* stannite Cu2CdSnS4 (I-42m), (110) surface, ending in Cu2S2 over CdSnS2, from the bulk band edges: r2SCAN electron affinity (EA) 5.4 eV